First-principles data

1. RuAl in Pm-3m, randomly placed Nb atoms on Al sites, 2.8 per 100 lattice sites, or 6% of the Al sites: DFT (PBEsol) typical distance from Nb to the nearest Nb 4.71 Å, typical distance from Nb to the nearest Al 2.97 Å, typical distance from Nb to the nearest Ru 2.61 Å, typical distance from Al to the nearest Al 2.96 Å, typical distance from Al to the nearest Ru 2.57 Å, typical distance from Ru to the nearest Ru 2.95 Å